| Formula | Case | Method | Remark | Result |
|---|---|---|---|---|
| Al substitution for Ni at the (110) TB in MnP-type NiSi | energetically preferred site, 0.68 nm² of boundary area per solute atom | r2SCAN | - | closest Al-Si separation at the solute atom 2.46 Å; closest Al-Ni separation at the solute atom 2.53 Å; Bader charge on the Al solute atom 2.08 e; V_Vor(Al solute) 13.0 Å3 |
| Al substituting for Co at the coincidence interface of Si-terminated CoSi2(111) with Ta-terminated WC-type TaN(0001) | lowest-energy site, one solute atom per 0.86 nm², 7:12 surface unit cell match, twist angle 10.9°, TaN strain -2.2% and -2.2% | r2SCAN | an idealized interface, with no sites tried inside the TaN | closest Al-Si separation at the solute atom 2.48 Å; closest Al-Ta separation at the solute atom 2.69 Å; V_Vor(Al solute) 15.3 Å3 |